Calculated properties

At the r2SCAN meta-GGA level, C6 Si3 Ta2 Ti1 (P3m1, #156) shows a volume of 12.1 Å^3/atom.

According to DFT-LDA, Ag2 Au2 Ba1 Mg4 Sr1 (Amm2, #38) has a volume of 23.4 Å^3/atom.

According to DFT (PBEsol), Sr2CoZnO2Se2 (P3m1) (-1% uniaxial strain along [11-20]) (remark: not the ground state) has a volume of 19.5 Å^3/atom.

According to r2SCAN meta-GGA, As2 Cd1 Li2 Mg1 (P-4m2, #115) has a volume of 20.0 Å^3/atom.